DFT results

ZnTa2O6 (space group Imm2, #44), O-site S (site 2 of 3), 1/24 substitution by DFT-r2SCAN → lattice constant a 5.617 Å, unit cell dimension b 7.599 Å, c-axis lattice parameter 5.133 Å, mean distance between the dopant and its 2 nearest neighbours 2.366 Å, relative change in volume per atom 1.029 %
ordered ScTe0.5S0.5 (space group P6_3/mmc, #194) by DFT-r2SCAN → lattice constant a 3.852 Å, c-axis lattice parameter 13.10 Å, D_calc 4.925 g/cm³, mean nearest-neighbour distance 2.681 Å, min. internuclear distance 2.588 Å
vacancy-ordered double perovskite Rb2SnCl6 (space group Fm-3m, #225) by DFT-PBEsol → lattice constant a 10.09 Å; vs measured: a = 10.12 Å (K2PtCl6 type (J11))
Ni2GaSi (space group P4/mmm, #123) by DFT-r2SCAN → lattice constant a 2.783 Å, c-axis lattice parameter 5.889 Å